Computed values

[PBEsol] NbHfCN (space group P4/mmm), neutral missing N atom, +1.5% biaxial epitaxial strain on (001) (ordered-phase indexing), 32-atom simulation cell, elemental phases as reference: formation energy E_f = 3.33 eV
[PBEsol] NiPtGe2(010) surface (space group Pmc21), 12.1 Å slab: DOS near EF (about ±0.2 eV) = 0.564 states/eV per atom
[LDA] BeGePAs(11-20) surface (space group R3m), 3.8 Å slab (remark: doubtful: it includes the strain energy of another functional's geometry): specific surface energy = 0.79 J/m2
[vdW-DF-C09] ordered W0.5Mo0.5N (space group P3m1), O incorporated on the N sublattice (site 4 of 4), substitution level 1/16: DOS near EF (about ±0.4 eV) = 0.406 states/eV per atom
[LDA] NiCoSi4(100) surface (space group Pmmn), 7.5 Å slab: calculated VBM–CBM gap = 0.00 eV
[PET-OMat-S (machine-learned potential)] Sn4Se2TeS (space group C2/m): ΔHf = -0.38 eV/atom
[PBE] SiO2 (silicon dioxide) (space group P1), Ga incorporated on the Si sublattice (site 1 of 4), substitution level 1/8: substitution energy = 5.56 eV
[PBE0@PBE] ordered In0.5Ga0.5Se (space group R3m), sheet, 1L: calculated VBM–CBM gap = 3.01 eV
[PBEsol] NaCl-type gadolinium mononitride(001) surface, 14.8 Å slab: specific surface energy = 1.00 J/m2
[PBEsol] BaWO4 (space group I41/amd), (110) surface, 11.3 Å film: CBM depth below vacuum = 2.94 eV
[r²SCAN] 3C-SiC (space group F-43m), B substituting for C, 1 in 27: cell parameter a = 4.368 Å, ⟨dNN⟩ (dopant site, 4-fold coordination) = 1.936 Å, ΔV/V (per-atom volumes) = 0.874 %
[PET-OMAD-S (machine-learned potential)] Ti3C2N (space group Immm): compression modulus = 259 GPa
[r²SCAN] scheelite strontium tungstate(001) surface (space group I41/a), 8.9 Å slab: specific surface energy = 0.54 J/m2
[LDA] C15 Al2Ca, Pb incorporated on the Al sublattice, substitution level 1/32: substitution energy = 0.11 eV
[PBE] TaNbO5 (space group Pm), neutral Ta vacancy, 28-atom cell (remark: doubtful: the moment doesn't fit the electron count, so bands are partly filled on this k-mesh): net spin magnetisation per cell = 4.593 μB, maximum atom-resolved spin moment = 0.873 μB
[PBE+D3(BJ)] ZrHfSe3Te (space group Pm), sheet, 1L: ΔHf = -1.10 eV/atom